Calculated properties

underdense amorphous InGaZnO4 of density 4.75 g/cm³, In atom (neighbours O at 2.14, 2.17, 2.17, 2.22 and 2.52 Å; H at 1.83 Å; nearest metal Zn at 2.99 Å; 1.83 Å from the defect) at an O vacancy holding one H (charge -1; as H on metal; the missing O was bonded to 3 In; nearest metals In at 2.0 Å, In at 2.2 Å, In at 2.3 Å, Ga at 3.2 Å and Zn at 3.6 Å) by HSE06 ΔSCF on r2SCAN geometries (remark: not checked against measurements; a learned potential made the glass; it may ionize in a larger cell; metals trap two of the electrons, and in HSE06 such forms are almost never as stable as charge +1; without the cell's charged background, about 0.2 eV higher per unit of positive charge) -> core-level In 3d binding-energy shift (relative to its element's mean in the defect-free film) 0.08 eV